α-Zn3P2 in P42/nmc by r2SCAN -> net magnetic moment μ 0.00 μB per atom
TaCoIr2 in P4/mmm, no. 123 by r2SCAN -> modulus of rigidity (G) 160 GPa, Young's modulus E 403 GPa